{"compound": "(112̄0)-oriented ordered Hg₀.₇₅Zn₀.₂₅Te surface", "space_group": "R3m", "system": "9.1-Å-thick slab", "method": "HSE06 hybrid DFT", "computed band gap [eV]": 1.54}
{"compound": "LaCoGe₂", "system": "film, in (001) orientation,, thickness of about 8 Å, with substitution of the outermost Co by Ni", "method": "HSE06 hybrid DFT", "computed band gap [eV]": 0.00}